Computed values

We ran ωB97M-V//ωB97X-D3(BJ) on gaseous Ir(EtCp)(C2H4) (name: (ethylcyclopentadienyl)(ethylene)iridium) and found that its C 2p character of the orbital vacated on vertical ionization is 49 %, its Ir 5d character of the orbital vacated on vertical ionization is 46 % and its root-mean-square orbital radius r_rms of the electron removed by vertical ionization is 1.9 Å.

We ran LDA on anatase TiO2 with 1 Dy for Ti and 1 F for O in 8 formula units (lowest arrangement found, stress-free) (remark: the same calculation in r2SCAN+rVV10 missed its lab check; the anatase cell is probably only metastable; these methods wrongly put other TiO2 phases below rutile) and found that its energy with the rutile phase taken as zero is -61.2 meV per formula unit.

We ran rev-vdW-DF2 on RhI adsorbed on Al/Rh-terminated RhAl(110) (remark: this method missed its lab check) and found that its formation energy E_f with respect to solid rhodium and gaseous HI and H2 is -1.08 eV.

We ran HSE06 on Rh on Si's site in β-Si3N4 [P63/m] (net spin 1 μB at charge 0 and 2 μB at charge -1) (remark: such barriers missed their lab check, and real ones can be far lower) and found that its Marcus barrier for valence-band hole capture by the -1 charge state is 0.70 eV.